Simulation summary

compound	space group	case	theory	remark	result
Hf2NbAg (110)	P4/mmm	7.1 Å slab	r²SCAN+D3(BJ)+SOC	doubtful	density of states within about 0.2 eV of the Fermi level 1.294 states/eV per atom
CoV (10-10)	P6_3/mmc	4.1 Å slab	r²SCAN	doubtful	density of states within about 0.2 eV of the Fermi level 1.095 states/eV per atom; spin polarisation near the Fermi level -21.72 %; largest spin moment on one atom 1.682 μB
Ti2VSi2Ge	Cmmm	(010) surface, 10.7 Å film	r²SCAN+rVV10	-	density of states within about 0.2 eV of the Fermi level 0.563 states/eV per atom
Ba2Sr3Ca4	C2/m	(100) surface, 8.3 Å film	PBEsol	-	density of states within about 0.2 eV of the Fermi level 1.449 states/eV per atom
CoCu2Al	-	(11-20)-oriented film, thickness ≈ 8 Å, Ti substituted for the outermost Al	r²SCAN	doubtful	density of states within about 0.2 eV of the Fermi level 0.474 states/eV per atom; spin polarisation near the Fermi level -26.98 %; largest spin moment on one atom 1.506 μB
TaPt (110)	P4/nmm	11.8 Å slab	r²SCAN+D3(BJ)	-	density of states within about 0.2 eV of the Fermi level 0.585 states/eV per atom
TiNbSb	P4/nmm	-	r²SCAN+SOC	-	density of states within about 0.2 eV of the Fermi level 0.507 states/eV per atom
Ni3Al2 (100)	Fdd2	8.4 Å slab	PBEsol	-	density of states within about 0.2 eV of the Fermi level 0.682 states/eV per atom